Calculated properties

- rhombohedral La$_{8}$SnSb$_{3}$Te$_{4}$ (space group R-3m), 121Sb Mössbauer spectrum: r²SCAN+rVV10 isomer shift against InSb (Sb) 1.19 mm/s, quadrupole coupling (Sb) -0.81 mm/s, field gradient Vzz (Sb) 1.85 ×10²¹ V/m², field gradient's asymmetry (Sb) 0.60
- Ba2GaSb2 (space group Ibam), 121Sb Mössbauer spectrum: r²SCAN+rVV10 isomer shift against InSb (Sb) 0.66 mm/s, quadrupole coupling (Sb) 9.15 mm/s, field gradient Vzz (Sb) -20.9 ×10²¹ V/m², field gradient's asymmetry (Sb) 0.61
- monoclinic Y$_{4}$Bi$_{2}$SbSe (space group P2/m), 121Sb Mössbauer spectrum: r²SCAN+rVV10 isomer shift against InSb (Sb) 1.63 mm/s, quadrupole coupling (Sb) -1.06 mm/s, field gradient Vzz (Sb) 2.41 ×10²¹ V/m², field gradient's asymmetry (Sb) 0.78
- rhombohedral niobium vanadium antimonide (Nb$_{3}$V$_{3}$Sb$_{2}$) (space group R32), 121Sb Mössbauer spectrum: r2SCAN meta-GGA isomer shift against InSb (Sb) 3.38 mm/s, quadrupole coupling (Sb) -0.10 mm/s, field gradient Vzz (Sb) 0.22 ×10²¹ V/m², field gradient's asymmetry (Sb) 0.00
- tetragonal MnPd$_{7}$Sb$_{2}$Te$_{2}$ (space group I4/mmm), 121Sb Mössbauer spectrum: r2SCAN meta-GGA isomer shift against InSb (Sb) -0.40 mm/s, quadrupole coupling (Sb) 7.51 mm/s, field gradient Vzz (Sb) -17.1 ×10²¹ V/m², field gradient's asymmetry (Sb) 0.00
- orthorhombic lanthanum lead antimonide (La$_{2}$PbSb) (space group Cmcm), 121Sb Mössbauer spectrum: r²SCAN+rVV10 isomer shift against InSb (Sb) 1.07 mm/s, quadrupole coupling (Sb) 1.71 mm/s, field gradient Vzz (Sb) -3.90 ×10²¹ V/m², field gradient's asymmetry (Sb) 0.04
- hexagonal Co$_{2}$SbTe$_{2}$ (space group P6$_{3}$/mmc), 121Sb Mössbauer spectrum: r²SCAN+rVV10 isomer shift against InSb (Sb) 0.80 mm/s, quadrupole coupling (Sb) -7.15 mm/s, field gradient Vzz (Sb) 16.3 ×10²¹ V/m², field gradient's asymmetry (Sb) 0.00
- tetragonal lanthanum bismuth antimonide (La$_{4}$BiSb$_{2}$) (space group I-42d), 121Sb Mössbauer spectrum: r²SCAN+rVV10 isomer shift against InSb (Sb) 1.27 mm/s, quadrupole coupling (Sb) -3.16 mm/s, field gradient Vzz (Sb) 7.22 ×10²¹ V/m², field gradient's asymmetry (Sb) 0.25
- monoclinic K$_{2}$SbCl$_{5}$ (space group P2$_{1}$/c), 121Sb Mössbauer spectrum: r²SCAN+rVV10 isomer shift against InSb (Sb) -7.72 mm/s, quadrupole coupling (Sb) 6.53 mm/s, field gradient Vzz (Sb) -14.9 ×10²¹ V/m², field gradient's asymmetry (Sb) 0.12
- tetragonal niobium iridium indium antimonide (Nb$_{2}$Ir$_{2}$InSb) (space group I-42d), 121Sb Mössbauer spectrum: r2SCAN meta-GGA isomer shift against InSb (Sb) 3.00 mm/s, quadrupole coupling (Sb) -0.39 mm/s, field gradient Vzz (Sb) 0.88 ×10²¹ V/m², field gradient's asymmetry (Sb) 0.00
- cubic K$_{3}$SbS$_{3}$ (space group P2$_{1}$3), 121Sb Mössbauer spectrum: r²SCAN+rVV10 isomer shift against InSb (Sb) -2.33 mm/s, quadrupole coupling (Sb) 11.62 mm/s, field gradient Vzz (Sb) -26.5 ×10²¹ V/m², field gradient's asymmetry (Sb) 0.00
- monoclinic LiLa$_{2}$SbO$_{6}$ (space group P2$_{1}$/c), 121Sb Mössbauer spectrum: r2SCAN meta-GGA isomer shift against InSb (Sb) 8.10 mm/s, quadrupole coupling (Sb) 0.63 mm/s, field gradient Vzz (Sb) -1.45 ×10²¹ V/m², field gradient's asymmetry (Sb) 0.65
- tetragonal CsNa$_{2}$SbS$_{4}$ (space group I-42m), 121Sb Mössbauer spectrum: r²SCAN+rVV10 isomer shift against InSb (Sb) 2.89 mm/s, quadrupole coupling (Sb) -0.06 mm/s, field gradient Vzz (Sb) 0.148 ×10²¹ V/m², field gradient's asymmetry (Sb) 0.00
- trigonal rubidium actinium gold antimonide (RbAcAu$_{2}$Sb$_{2}$) (space group P-3m1), 121Sb Mössbauer spectrum: r²SCAN+rVV10 isomer shift against InSb (Sb) 0.96 mm/s, quadrupole coupling (Sb) 10.80 mm/s, field gradient Vzz (Sb) -24.6 ×10²¹ V/m², field gradient's asymmetry (Sb) 0.00
- Sr2Pt6BSb (space group R-3m), 121Sb Mössbauer spectrum: r2SCAN meta-GGA isomer shift against InSb (Sb) 3.03 mm/s, quadrupole coupling (Sb) 4.37 mm/s, field gradient Vzz (Sb) -9.98 ×10²¹ V/m², field gradient's asymmetry (Sb) 0.00
- tetragonal zirconium zinc antimonide (Zr$_{4}$ZnSb) (space group P4/mcc), 121Sb Mössbauer spectrum: r2SCAN meta-GGA isomer shift against InSb (Sb) 1.47 mm/s, quadrupole coupling (Sb) -11.81 mm/s, field gradient Vzz (Sb) 26.9 ×10²¹ V/m², field gradient's asymmetry (Sb) 0.00
- ZrMn6Ge5Sb (space group P-6m2), 121Sb Mössbauer spectrum: r2SCAN meta-GGA isomer shift against InSb (Sb) 1.09 mm/s, quadrupole coupling (Sb) 10.44 mm/s, field gradient Vzz (Sb) -23.8 ×10²¹ V/m², field gradient's asymmetry (Sb) 0.00
- RhSbSe (space group Pmn21), 121Sb Mössbauer spectrum: r2SCAN meta-GGA isomer shift against InSb (Sb) -0.18 mm/s, quadrupole coupling (Sb) -15.33 mm/s, field gradient Vzz (Sb) 35.0 ×10²¹ V/m², field gradient's asymmetry (Sb) 0.17
- orthorhombic calcium lanthanum antimonide (CaLaSb$_{4}$) (space group Cmmm), 121Sb Mössbauer spectrum: r²SCAN+rVV10 isomer shift against InSb (Sb) -1.09 mm/s, quadrupole coupling (Sb) 18.14 mm/s, field gradient Vzz (Sb) -41.4 ×10²¹ V/m², field gradient's asymmetry (Sb) 0.05
- orthorhombic Sr$_{2}$MnSbSe$_{5}$ (space group Cmc2$_{1}$), 121Sb Mössbauer spectrum: r²SCAN+rVV10 isomer shift against InSb (Sb) -6.68 mm/s, quadrupole coupling (Sb) 4.88 mm/s, field gradient Vzz (Sb) -11.1 ×10²¹ V/m², field gradient's asymmetry (Sb) 0.00
- monoclinic KZnSbS$_{3}$ (space group P2$_{1}$/m), 121Sb Mössbauer spectrum: r²SCAN+rVV10 isomer shift against InSb (Sb) -6.68 mm/s, quadrupole coupling (Sb) 10.06 mm/s, field gradient Vzz (Sb) -22.9 ×10²¹ V/m², field gradient's asymmetry (Sb) 0.08
- Zr6CuSb2 (space group P-62m), 121Sb Mössbauer spectrum: r2SCAN meta-GGA isomer shift against InSb (Sb) 2.14 mm/s, quadrupole coupling (Sb) -1.34 mm/s, field gradient Vzz (Sb) 3.05 ×10²¹ V/m², field gradient's asymmetry (Sb) 0.00
- Cs2Rb2HgSb2 (space group R-3m), 121Sb Mössbauer spectrum: r²SCAN+rVV10 isomer shift against InSb (Sb) 0.39 mm/s, quadrupole coupling (Sb) -9.75 mm/s, field gradient Vzz (Sb) 22.2 ×10²¹ V/m², field gradient's asymmetry (Sb) 0.00
- orthorhombic La$_{7}$SbP$_{5}$ (space group Cmcm), 121Sb Mössbauer spectrum: r²SCAN+rVV10 isomer shift against InSb (Sb) 1.14 mm/s, quadrupole coupling (Sb) 3.75 mm/s, field gradient Vzz (Sb) -8.56 ×10²¹ V/m², field gradient's asymmetry (Sb) 0.65